Simulation summary

trigonal intermetallic AgCuAl3 in P3m1 by PET-OMat-S (machine-learned potential) → bulk modulus 88 GPa
cubic Y3TlP4 (yttrium thallium phosphide) in Pm-3m by PET-MAD-S 1.6 (machine-learned potential) → bulk modulus 76 GPa